CH3C(CH)(CH3)NH2* dissociation to CH3C(C)(CH3)NH2* + H* at the (111) surface of iridium by RPBE//rev-vdW-DF2 → transition-state energy relative to the adsorbed reactant 0.55 eV
scission of surface-bound CH2C(C)CCHCHC(C)CCHO into surface-bound CCHCHC(C)CCHO and CH2CC on Ru(0001) by r²SCAN+rVV10//rev-vdW-DF2 (remark: the same calculation in rev-vdW-DF2 missed its lab check) → transition-state energy relative to the adsorbed reactant 0.87 eV
AlH2Cl* dissociation to AlHCl* + H* at the (110) surface of molybdenum by optB88-vdW//rev-vdW-DF2 (remark: the same calculation in rev-vdW-DF2 missed its lab check) → transition-state energy relative to the adsorbed reactant 0.04 eV, TS energy vs. gas-phase reactant -2.97 eV
the reaction Ti(NH)Br3* → Ti(HBr)NBr2* on N/Ti-terminated TiN(100) by rev-vdW-DF2 (remark: this method missed its lab check) → transition-state energy relative to the adsorbed reactant 2.57 eV